First-principles data

[PET-OMat-S (machine-learned potential)] Pt2NiCuAl2 [R3m], +2.25% shear strain between [1-100] and [11-20]: lowest q = 0 optical phonon frequency ν_opt (minus sign if imaginary) = 58.43 cm^-1
[r2SCAN] MgMn3OTe3 [C2]: enthalpy of formation = -0.85 eV/atom
[HSE06] AgCoP [P4/nmm]: net magnetization = 0.24 μB/atom
[MACE-MPA-0 (machine-learned potential)] Y2O2Te [P-3m1] (remark: without LO-TO splitting): maximum zone-center phonon frequency (no LO-TO splitting) = 347 cm^-1